Ba$_{6}$IrO (space group P$\bar{3}$1m) by LDA → volume per atom 39.6 Å³ per atom
W$_{3}$MoO$_{12}$ (space group I4mm) by B3LYP → computed min. direct gap 1.837 eV
PbH$_{3}$Br (space group Cmc2$_{1}$) by PBEsol+D3(BJ) → min. optical phonon freq. at Γ (imag. as negative) 20.20 cm^-1
CeIr3B (space group Pm-3m) by PBEsol → spin polarization P close to the Fermi level 38.54 %, highest spin moment of any atom 0.167 Bohr magnetons